When NbIr (P4/mmm) is calculated with DFT-LDA (remark: without LO-TO splitting), the highest phonon wavenumber at q = 0 (without LO–TO splitting) is 212 1/cm.
When LuScTe2BrCl (No. 25) (+3% biaxial (001) strain at constant perpendicular cell length) is calculated with rVV10, the E_strained − E_unstrained is 15.84 meV/atom and the mean in-plane normal stress in the tension-positive convention is 2.502 GPa.
When B3N2P (No. 119) (under uniaxial strain of +1.5% in the [100] direction) is calculated with PET-OMat-S (machine-learned potential), the E_strained − E_unstrained is 2.630 meV/atom and the axial stress under uniaxial loading (tensile positive) is 7.023 GPa.
We ran r²SCAN+D3(BJ)-ATM on barium strontium chloride (BaSrCl4) (No. 166) and found that its ΔE_f is -3.0 eV atom⁻¹.
We ran r2SCAN meta-GGA on lead cadmium sulfide (PbCd2S3) (No. 44) (under uniaxial strain of +4.5% in the [001] direction) and found that its E_strained − E_unstrained is 2.820 meV/atom and its axial stress under uniaxial loading (tensile positive) is 0.790 GPa.
When In3GaAs3Sb (No. 6) (under uniaxial strain of +1.5% in the [001] direction) is calculated with r2SCAN meta-GGA (remark: without LO-TO splitting), the highest phonon wavenumber at q = 0 (without LO–TO splitting) is 223 1/cm.
We ran DFT (PBEsol) on zinc zirconium fluoride (ZnZrF6) (No. 148) and found that its static dielectric constant κ is 7.
When the Ta-Pt compound TaPt (No. 63) (under biaxial strain of +3% in the (010) plane) is calculated with r²SCAN+SOC, the cell volume per atom is 17 Å^3/atom.
We ran r2SCAN meta-GGA on titanium tantalum molybdenum germanide (Ti6TaMoGe4) (No. 12) and found that its ΔE_f is -0.5 eV atom⁻¹.
When 4H-ZnS (P63mc) (+3.6% biaxial strain in the (0001) plane) is calculated with DFT (PBEsol), the lattice parameter along the a axis is 3.923 Å, the unit-cell parameter c is 12.13 Å, the crystal density is 4.004 g/cm^3, the mean nearest-neighbour distance is 2.332 Å, the distance from sulfur to the closest atom in its first coordination shell is 2.330 Å and the longest S–neighbour distance in the first coordination sphere is 2.372 Å. Experiment gives unstrained ZnS (4H, P63mc) a = 3.82, c = 12.48 Å. Experiment gives unstrained ZnS (α (hexagonal), P63mc) a density of 4.09 g/cm³ (theoretical density).
We ran DFT-LDA on the Nb-Zn compound Nb2Zn (No. 139) and found that its DOS near E_F (about ±0.2 eV) is 0.885 states/eV per atom and its average v_F is 2.886 10⁵ m/s.
We ran HSE06 hybrid DFT on KSiO2H (Cmcm) (on the lattice of KCO2H) and found that its computed band-gap energy is 3.1 eV.